Computed values

crystal; space group; system; functional; remark; result; experimental value
monoclinic Cd5S2SeTe2(010) surface; Cm, No. 8; 8.7 Å thick film; HISS+SOC; -; calculated lowest direct band-gap energy E_dir 2.504 eV; -
YNiCu; -; (110)-cut slab, thickness ≈ 9 Å, indices referred to the ordered cell, Zn substituted for the outermost Cu; DFT (r2SCAN); -; electron work function 3.52 eV; -
trigonal discandium trisulfide; P-3m1, No. 164; free-standing 2D crystal, 1-layer slab; HSE06+D3; -; ionization potential (IP) 7.76 eV; -
tetragonal Mg2Ir5GaB2; P4/mbm, No. 127; Au_Ir (4-fold site), sublattice concentration 1/20; OFR2; doubtful; DOS near EF (about ±0.4 eV) 0.255 states/eV per atom; -
NbNiCuAl; F-43m; neutral Ni vacancy, 32-atom cell, from the pure elements; hybrid DFT (HSE06); doubtful: it includes the strain energy of another functional's geometry; defect formation energy 1.78 eV; -
orthorhombic TiAl2; Cmmm, No. 65; Ru_Al (site 1 of 3), sublattice concentration 1/24; r2SCAN+rVV10; -; DOS near EF (about ±0.4 eV) 0.509 states/eV per atom; -
rhombohedral MgSc4PtCu2(10-10) surface; R-3m, No. 166; 5.4 Å thick film; DFT (PBEsol); -; DOS near EF (about ±0.2 eV) 0.980 states/eV per atom; -
hexagonal ZrPtSi; P63mc, No. 186; -; mBEEF; -; DOS near EF (about ±0.4 eV) 0.247 states/eV per atom; -
BaCa2ScTi2O9; P-3m1; -; rMS-RPBEl; doubtful: the cell and its end members may not have kept one structure; alloy formation enthalpy from the P-3m1 parent compounds Ba3ScTi2O9 and Ca3ScTi2O9 10.07 meV/atom; -
L12 Fe3Ge; -; -; DFT (PBEsol); -; "unit-cell parameter a 3.583 Å; density 8.670 g/cc; mean distance to the closest neighbouring atom 2.534 Å; minimum distance between any two atoms 2.534 Å"; a = 3.66 Å (cubic L1_2 (ε1))
Bi2STeCl2; P3m1; O substituting for Cl (site 1 of 2), 1 in 8; r2SCAN+D3(BJ); doubtful: the moment doesn't fit the electron count, so bands are partly filled on this k-mesh; "calculated max. energy gap near EF 0.662 eV; calculated E_LUMO − E_HOMO 0.000 eV"; -
tetragonal CsRb3Mg4P4; I4mm, No. 107; -; DFT (PBEsol); -; "directional harmonic mean hole mass ⟨1/mh*⟩⁻¹ 0.723 m0; alloy formation enthalpy from the P4/nmm parent compounds CsMgP and RbMgP 2.848 meV/atom"; -
tetragonal YAu2Ga2(100) surface; I4/mmm, No. 139; 6.0 Å thick film; DFT (PBEsol); -; calculated VBM–CBM gap 0.00 eV; -
CuInSbS4; Imma; -; r2SCAN+D3(BJ); -; heat of formation -0.52 eV/atom; -
tetragonal Nb2MoRu; P4/mmm, No. 123; Va_Ru⁰, supercell size: 32 atoms, reference: pure elements; hybrid DFT (HSE06); doubtful: it includes the strain energy of another functional's geometry; defect formation energy 3.43 eV; -
monoclinic GdCuS2(110) surface; P21/c, No. 14; 9.3 Å thick film; DFT (PBEsol); -; ionization potential (IP) 4.62 eV; -
monoclinic Rb2CaSn2Se4; C2/m, No. 12; -; DFT (r2SCAN); -; electron effective mass 0.33 m0; -
rhombohedral dibarium nitride(10-11) surface; R-3m, No. 166; 16.8 Å thick film; DFT-LDA; doubtful: it includes the strain energy of another functional's geometry; surface energy 0.35 J/m2; -
cubic CaAgRhH6; F-43m, No. 216; Ni_Rh, sublattice concentration 1/4; DFT-LDA; doubtful: it includes the strain energy of another functional's geometry; substitutional energy 1.69 eV; -
trigonal GdIrIn; P31m, No. 157; Ni_Ir (next to 6 Gd and 3 In), sublattice concentration 1/9; PBEsol+DMFT; -; "largest lasting magnetic moment of any d shell in the paramagnetic regime 0.062 μB; largest instantaneous d-shell magnetic moment 0.990 μB"; -
CaGeO3 perovskite; Pnma; (001) surface, 7.9 Å film; DFT (PBEsol); -; electron affinity χ 4.46 eV; -
La3GeS2; Immm; (100) surface, 8.5 Å film; MACE-MPA-0 (machine-learned potential); -; surface energy 0.99 J/m2; -
hexagonal LiSrP; P-6m2, No. 187; Bi_Sr, sublattice concentration 1/8; DFT (r2SCAN); -; substitutional energy 2.80 eV; -
tetragonal Ni5Ga2Sb; I4/mmm, No. 139; -; PBEsol+DMFT; -; "largest lasting magnetic moment of any d shell in the paramagnetic regime 0.074 μB; largest instantaneous d-shell magnetic moment 0.976 μB; m*/m_band 1.361"; -
Sc4Ag2CuAl; R-3m; -; PET-OMat-S (machine-learned potential); -; lowest q = 0 optical phonon frequency ν_opt (minus sign if imaginary) 66.52 1/cm; -
Al8Si; I4/mmm; (101) surface, 10.8 Å film; r2SCAN+rVV10; doubtful; DOS near EF (about ±0.2 eV) 0.367 states/eV per atom; -
rhombohedral RhCo3Pt; R3m, No. 160; -; DFT (PBEsol); -; lowest q = 0 optical phonon frequency ν_opt (minus sign if imaginary) 69.52 1/cm; -
Z-phase NbCrN; -; B_N, sublattice concentration 1/8; hybrid DFT (HSE06); -; substitutional energy 2.22 eV; -
In4GaAs4Sb; Imm2; -; DFT (PBEsol); -; lowest q = 0 optical phonon frequency ν_opt (minus sign if imaginary) 33.10 1/cm; -
cubic RuCu3Al8; Pm-3m, No. 221; Fe_Al, sublattice concentration 1/32; DFT (r2SCAN); -; "DOS near EF (about ±0.4 eV) 0.382 states/eV per atom; near-EF spin polarization -5.43 %; total spin moment per cell 3.038 μB; maximum site-projected spin moment 3.144 μB"; -
trigonal HfNi2As2; P-3m1, No. 164; -; DFT (PBEsol); without LO-TO splitting; highest-frequency Γ mode without LO–TO splitting 294 1/cm; -
trigonal CsNaHgF6; P312, No. 149; -; DFT (r2SCAN); -; DOS near EF (about ±0.4 eV) 0.621 states/eV per atom; -